WC predicts that neutral Sn_i in MgZnSn3O8 (space group Cm) (relative to the pure elements, supercell of 26 atoms) (remark: doubtful: it includes the strain energy of another functional's geometry) has a formation energy of 3.34 eV.
PBEsol predicts that the (100) facet of Zn2Cr3O8 (space group C2/m) (slab thickness = 14.2 Å) has a surface energy of 0.51 J/m².